Computed values

| Crystal | Space group | System | Theory | Remark | Result |
|---|---|---|---|---|---|
| NaAgZn2In2S6 | Pm | - | MVS | - | hole mass (harmonic mean over directions) 0.788 m_e |
| La2Pd5Zn2 | P4/mmm | neutral V(Zn), 36-atom cell, from the pure elements | DFT-HSE06 | doubtful: it includes the strain energy of another functional's geometry | formation energy 1.05 eV |
| TaWS4 | R3m | P(S) (site 4 of 4), 1 in 16 | rVV10 | - | substitution energy 2.09 eV |
| NiCu | C2/m | (001) surface, 12.7 Å film | vdW-DF-cx | doubtful | spin polarisation near the Fermi level -42.20 % |
| Co3Cu3Te8 | R-3m | neutral Cu(Te) (next to 2 Co and 2 Cu), 28-atom cell | MS-B86bl | - | density of states within about 0.4 eV of the Fermi level 0.411 states/eV per atom |
| TiMnGaC | P-6m2 | neutral V(Mn), 32-atom cell, from the pure elements | PET-OMat-S (machine-learned potential) | - | formation energy 2.81 eV |
| Ti2Pt2Pd(100) surface | P4/mbm | 3.6 Å film | rMS-RPBEl | - | work function 4.42 eV |
| AuSnBi2(100) surface | Pmmn | 3.9 Å film | DFT-r2SCAN | - | mean distance to the nearest neighbour 2.831 Å; distance between the film's outermost nuclei 2.348 Å; shortest distance between two atoms 2.753 Å |
| Sr2YCu3O6 | P4/mmm | (101) surface, 10.7 Å film | DFT-r2SCAN | - | surface energy 1.01 J/m² |
| SnGeSeTe | R3m | - | PET-MAD-S 1.6 (machine-learned potential) | doubtful: it relaxed to a cell whose proportions differ from the given one's by over 8% | shear modulus (Hill average) 18.22 GPa; Young's modulus (Hill average) 44.63 GPa; Poisson's ratio (Hill average) 0.225; longitudinal speed of sound in a polycrystal 2.975 km/s; transverse speed of sound in a polycrystal 1.772 km/s; elastic Debye temperature 191.2 K |
| Fe4PtNi3 | Pmma | neutral V(Ni) (site 2 of 3), 32-atom cell | DFT-r2SCAN | - | density of states within about 0.4 eV of the Fermi level 0.694 states/eV per atom; spin polarisation near the Fermi level -60.97 %; net spin moment of the cell 56.01 μB; largest spin moment on one atom 3.101 μB |
| Ti6PtAu | Pm-3 | Cu(Au), 1 in 4 | r2SCAN+SOC | - | substitution energy 1.56 eV |
| WCo4Al | P-3m1 | (10-10) surface, 8.0 Å film | HISS | doubtful: it includes the strain energy of another functional's geometry | surface energy 1.88 J/m² |
| Y5HfP6 | C2/m | As(P) (site 1 of 2), 1 in 18 | DFT-PBEsol | - | substitution energy 0.29 eV |
| Zr2VCN2 | P3m1 | - | rSCAN | - | density of states within about 0.4 eV of the Fermi level 0.419 states/eV per atom |
| Ti3MoRuCo | P4mm | Nb(Mo), 1 in 4 | PET-OMat-S (machine-learned potential) | - | substitution energy 0.47 eV |
| LaPtInGa2 | P4/nmm | neutral Pt(La), 30-atom cell, from the pure elements | r2SCAN+SOC | doubtful: it includes the strain energy of another functional's geometry | formation energy 4.21 eV |
| wurtz-stannite Ag2CdSiS4 | - | Bi(Cd), 1 in 4 | TASK | - | net spin moment of the cell 0.993 μB; largest spin moment on one atom 0.448 μB |
| silver(I) arsenate (Ag3AsO4) | P-43n | Cu(As), 1 in 4 | BEEF-vdW | doubtful: it includes the strain energy of another functional's geometry | substitution energy 5.57 eV |
| Zr2Ta3Si4(010) surface | P2_1/c | 6.8 Å film | DFT-PBEsol | - | surface energy 2.79 J/m² |
| W2V2S5Te3 | P3m1 | neutral v(W) (next to 6 Te), 36-atom cell | rVV10 | - | mean outward shift of the defect site's first shell of neighbours -0.071 Å; largest shift of a host atom 0.097 Å |
| Zr12AlGaO2 | R-3 | - | DFT (LDA) | doubtful: it includes the strain energy of another functional's geometry | formation energy -0.88 eV per atom |
| TiNbO4(100) surface | Pmma | 5.8 Å film | DFT (LDA) | - | net magnetic moment 0.00 μB per atom |
| Ga2Al2PAs3 | Amm2 | - | optB88-vdW | - | calculated widest gap near the Fermi level 1.181 eV; calculated gap between filled and empty levels 1.181 eV |